* YSc2PtGa3Ge2 [#38]: r2SCAN interband ε2 (0.5 eV) 54, interband ε2 (0.75 eV) 19, interband ε2 (1 eV) 18, interband ε2 (1.25 eV) 21, interband ε2 (1.5 eV) 21, interband ε2 (2 eV) 21
* Ag2Au [#12]: r2SCAN interband ε2 (3 eV) 4.5, interband ε2 (5 eV) 4.0